crystal; space group; system; theory; remark; top optical phonon [cm-1]
TiSnS2Se2; No. 164; same cell size and shape as TiPtS2Se2; rVV10; without LO-TO splitting; 315
V7Ge; No. 200; -; HSE06; without LO-TO splitting; 338